Calculated properties

At the HSE06 with spin–orbit coupling level, the Si0.5625Ge0.4375/Si0.8125Ge0.1875 heterojunction on Si0.25Ge0.75(110) shows an electron barrier from Si0.5625Ge0.4375 into Si0.8125Ge0.1875 of -0.161 eV, a hole barrier from Si0.5625Ge0.4375 into Si0.8125Ge0.1875 of 0.128 eV, a theoretical bandgap of Si0.5625Ge0.4375 of 0.945 eV and a theoretical bandgap of Si0.8125Ge0.1875 of 0.913 eV.